{"compound": "substitutional Al on Si sites at the WSi2(110)/TiN(111) interface (tetragonal WSi2, Ti-terminated TiN)", "system": "minimum-energy site, areal solute density 1/0.71 nm⁻², commensurate 4:9 surface cells, θ = 0.2°, ε(TiN) = 1.2%, 0.4%", "method": "r2SCAN", "remark": "an idealized interface, with no sites tried inside the TiN", "d_min(Al-Si) at the Al solute [Å]": 2.58, "d_min(Al-W) at the Al solute [Å]": 2.64, "d_min(Al-Ti) at the Al solute [Å]": 2.75, "d_min(Al-N) at the Al solute [Å]": 3.51, "Bader charge of the Al solute [e]": 1.58, "μ_Hirshfeld(Al solute) [Bohr magnetons]": 0.00}
{"compound": "Al substituting for Si at the (211) twin boundary in C11b WSi2", "system": "most stable site, solute coverage of 1 atom per 0.85 nm²", "method": "r2SCAN", "d_min(Al-Si) at the Al solute [Å]": 2.55, "d_min(Al-W) at the Al solute [Å]": 2.69, "Bader charge of the Al solute [e]": 1.97, "Voronoi volume VV of solute Al [Å3]": 15.5}
{"compound": "Al substituting for Co at the Σ9 (221)[1-10] symmetric tilt grain boundary in fluorite CoSi2", "system": "most stable site, solute coverage of 1 atom per 1.27 nm²", "method": "r2SCAN", "d_min(Al-Si) at the Al solute [Å]": 2.42, "d_min(Al-Co) at the Al solute [Å]": 2.42, "Bader charge of the Al solute [e]": 1.99, "Voronoi volume VV of solute Al [Å3]": 14.2}